DFT results

PET-MAD-S 1.6+D3(BJ) (machine-learned potential) run on barium tungsten oxide Ba₂WO₅ (space group Pnma), [001], [100] shear strain component = +2.25% finished: energy relative to the unstrained cell = 1.233 meV/atom, shear stress = 1.158 GPa
DFT-PBEsol run on monoclinic yttrium orthoniobate, under biaxial strain of -1.5% in the (010) plane finished: energy relative to the unstrained cell = 6.269 meV/atom, mean in-plane stress, positive in tension = -5.485 GPa